Computed values

MgO (Fm-3m), Au on Mg's site, charge -1, atom: O with 5 Mg at 1.93 to 2.11 Å and 1 Au at 2.35 Å, 2.3 Å from the defect / r2SCAN meta-GGA / ground-state partial charge on oxygen from Bader analysis: -1.56 e / Δq_Bader(O) relative to the pristine bulk: 0.11 e
pristine β-Ga₂O₃(010), reaction Ga* + 3 iPrOH(g) → Ga vacancy holding 3 H + Ga(OiPr)3(g) at a top Ga atom (originally bonded to 3 O), 1.37 nm² cell / r2SCAN+rVV10 (remark: this method missed its lab check on which materials etch; the surface is metastable, as it has a lower form) / overall reaction energy, normalised to the number of atoms removed: -2.10 eV
hydrolytic cleavage of the silicon–oxygen bond of the SiO₂ model compound SiF₃-OSiH₃ by H2O in an aqueous medium, 2 further explicit waters, in pure water, associative path / PBE0-D3(BJ)/SMD//B3LYP-D4 (remark: this method missed its lab check) / effective activation Gibbs energy at 25 °C (maximum rise above the lowest preceding minimum, reactants included): 35.0 kJ mol⁻¹ / log10 of the pseudo-first-order Eyring rate constant per bond in s⁻¹ at 25 °C in pure water: 6.7
Al3Ti (I4/mmm), free-standing 2.28 nm thick (112) film, D022 structure, 10 atomic layers / RPBE on rescaled r2SCAN geometries (remark: functionals differ widely on its moments) / density of states at the Fermi level: 0.551 states/(eV atom)
amorphous In-Ga-Zn oxide (In:Ga:Zn = 4:2:3), O atom (neighbours Zn at 1.96 Å (which has 3 O), Zn at 2.00 Å (4 O), In at 2.16 Å (5 O), In at 2.20 Å (4 O); 2.58 Å from the defect) at an O vacancy (charge 0; the missing O was bonded to 2 In and 1 Zn; nearest metals In at 1.8 Å, Zn at 2.0 Å, In at 2.1 Å, In at 3.5 Å and Ga at 3.5 Å), 1 eV broadening, energy scale calibrated to ZnO's measured peak / r2SCAN with half a core hole (remark: not checked against measurements; a learned potential made the glass) / peak absorption cross section at the oxygen K edge (1st peak out of 3): 0.80 Mb / X-ray absorption cross-section σ at the 2nd of 3 O K-edge peaks: 1.03 Mb / absolute height of the 3rd of 3 oxygen K-edge absorption peaks: 0.55 Mb
homogeneous gas-phase protolytic reaction between Hf(OH)Cl₃ and H₂O producing Hf(OH)₂Cl₂ and HCl / transition-state theory with Eckart tunneling on ωB97M-V//ωB97X-D3(BJ) (remark: this method missed its lab check on rates) / decadic logarithm of the fraction of reactive collisions in the infinite-pressure limit at 100 °C: -6.3 / decadic logarithm of the fraction of reactive collisions in the infinite-pressure limit at 200 °C: -5.7 / decadic logarithm of the fraction of reactive collisions in the infinite-pressure limit at 300 °C: -5.3 / decadic logarithm of the fraction of reactive collisions in the infinite-pressure limit at 400 °C: -5.0
hydrolytic cleavage of the silicon–germanium bond of the SiGe model compound Si(GeH₃)(OH)₂-GeH₃ by H2O in an aqueous medium, 6 further explicit waters, in pure water, associative path / r2SCAN-D4/SMD//B3LYP-D4 (remark: this method missed its lab check; the change with temperature is unreliable; ωB97M-V's barriers for Ge and SiGe are far above those from measured etch rates) / log10 of the pseudo-first-order Eyring rate constant per bond in s⁻¹ at 80 °C in pure water: 2.7 / log10 of the pseudo-first-order Eyring rate constant per bond in s⁻¹ at 160 °C in pure water: 2.5
an O vacancy near the interface of SiO2 on relaxed Si0.25Ge0.75(001), 0.1 Å into the Si0.25Ge0.75 from interface 1, total charge 0, reaction: Si-Si + H2 → Si-H + H-Si / r2SCAN + harmonic transition-state theory (remark: one path at one site in one model; may include a change elsewhere in the stack; only H's modes are counted; no tunnelling; not checked against measurements) / hydrogen-to-deuterium isotope effect on the backward reaction rate at 125 °C: 2.3 / hydrogen-to-deuterium isotope effect on the backward reaction rate at 400 °C: 1.8
C (Fd-3m), O on C's site next to Sn on C's site, in its lowest form at each charge / DD-r2SCAN / lowest principal value of the defect elastic dipole, q = -1, Fermi energy at the valence-band maximum (expansion positive): 22.1 eV / intermediate principal value of the elastic dipole tensor (positive = expansive) for charge state -1, Fermi level at the VBM: 63.4 eV / maximum principal elastic dipole, charge -1, EF − E_VBM = 0 (positive for expansion): 85.4 eV
h-BN (P63/mmc), vacancy of N, net spin 0 μB at charge +1 and 1 μB at charge 0 / DD-r2SCAN (remark: such values missed their lab check) / emission bandwidth at 0 K for electron capture by a center of charge +1: 0.39 eV / 0 K emission peak width (FWHM) for capture of a VBM hole by the 0 charge state: 0.61 eV
adsorbed CHC(CH)O on Al/Ru-terminated RuAl(110) / RPBE//rev-vdW-DF2 (remark: the same calculation in rev-vdW-DF2 missed its lab check) / ΔEf (vs. CH₄(g), H₂O(g), H₂(g)): 4.78 eV
polar orthorhombic HfO₂ (Pca2₁, orthorhombic), (Oᵢ–Si_Hf) defect complex, charge -2, at a 3-fold site of O, C1 symmetry, local vibrational mode: the 3rd highest of 3 found about its light atoms / HSE06 at r2SCAN's lattice (remark: its lab check passed, but had no case like this; may lie within the host's longitudinal optical band) / harm. freq.: 834 cm-1
the aqueous cleavage of the Si-N bond of Si(OH)3-NHSiH3 (a cluster model of silicon nitride) by HF2⁻, no further explicit waters, etchant at 1 mol/L, associative path / ωB97M-V/SMD//B3LYP-D4 (remark: this method missed its lab check; with so few waters the separated reactants lie too high, so the etchant seems too reactive) / electronic energy change on forming the reactant complex from the isolated reactants: -46.8 kJ mol⁻¹ / electronic energy change from the separated reactants to the first transition state (forming the Si-F bond): -25.0 kJ mol⁻¹ / ΔE_elec of the first intermediate (adduct) vs. separated reactants: -44.0 kJ mol⁻¹ / relative electronic energy of TS2 (H transfer, separated reactants as zero): -19.3 kJ mol⁻¹ / electronic energy of the adduct intermediate IM2 with respect to the separated reactants: -59.5 kJ mol⁻¹ / electronic energy of TS3 (Si-N bond cleavage) relative to the separated reactants: -39.5 kJ mol⁻¹
amorphous indium-gallium oxide (1:5 In:Ga), O atom (neighbours Ga at 1.86 Å (which has 4 O), Ga at 1.90 Å (4 O), Ga at 1.92 Å (4 O); 3.82 Å from the defect) at an O vacancy (charge +2; the missing O was bonded to 1 In and 2 Ga; nearest metals In at 1.9 Å, Ga at 2.0 Å, Ga at 2.6 Å, Ga at 2.7 Å and In at 3.3 Å) / r2SCAN meta-GGA (remark: not checked against measurements; a learned potential made the glass; includes a lasting rearrangement of the glass; without the cell's charged background, about 0.2 eV higher per unit of positive charge; with the core hole its sign may differ) / O 1s binding energy shift in the initial-state approximation, relative to the O mean in the pristine film: 0.90 eV / defect-induced initial-state shift in the O 1s binding energy of the same atom: 0.98 eV
the reaction MoH2Cp2* + O* → MoH2(Cp)* + cyclo[CH(O)CHCHCHCH]* on Mo(110) precovered with 6.8 O per nm², 1.75 nm² cell / harmonic transition-state theory on r2SCAN+rVV10//rev-vdW-DF2 (remark: the same calculation in rev-vdW-DF2 missed its lab check on clean surfaces' barriers; an adsorbate's ring lies on the surface, and has nearly left its metal; the barrier may be far too high, as the path may not begin at the reactant's lowest pose; the barrier may be too low, as DFT didn't follow the whole path; DFT didn't follow the whole path; may be too fast, as any rise to the separated fragments isn't counted) / log10(kf/s⁻¹) at 200 °C, per site at unit coverages: -6.9 / log10(kf/s⁻¹) at 300 °C, per site at unit coverages: -3.5 / log10(kf/s⁻¹) at 400 °C, per site at unit coverages: -1.1
a-In–Ga–Zn–O with cation ratio In:Ga:Zn = 2:1:3, In atom (with a share of the trapped electrons; neighbours O at 2.10, 2.17 and 2.28 Å; nearest metal Ga at 2.66 Å; 1.72 Å from the defect) at an O vacancy with one H 3.6 Å away (charge -1; as H on metal; the missing O was bonded to 1 In, 2 Ga and 1 Zn; the metals nearest to the vacant site are Ga at 1.3 Å, In at 1.7 Å, Zn at 2.7 Å, Ga at 3.1 Å and Zn at 3.3 Å) / HSE06 on r2SCAN geometries (remark: such values missed their lab check, which had only other elements; a learned potential made the glass; metals trap two of the electrons, and in HSE06 such forms are almost never as stable as charge +1; the sign means little, as η is near 1) / ¹¹⁵In NQCC (C_Q): -331 MHz / electric-field-gradient (EFG) asymmetry η: 0.93